HSE run on O vacancy near the interface of monoclinic HfO2(001) on amorphous SiO2, 0.7 Å into the monoclinic HfO2 from interface 1, total charge +2, reaction: H in the O vacancy + H on a nearby anion → the vacancy + H2 (remark: one path at one site in one model; not checked against measurements) finished: barrier for the forward reaction = 0.99 eV, back-reaction barrier, E_b,rev = 0.37 eV, reaction energy ΔE_r (E_FS − E_IS) = 0.62 eV